{"formula": "hexagonal ScHfB4", "sg": "P6/mmm", "xc": "PBEsol with spin–orbit coupling", "resistivity at 300 K (a) [μΩ cm]": 6.6, "resistivity at 300 K (c) [μΩ cm]": 7.6}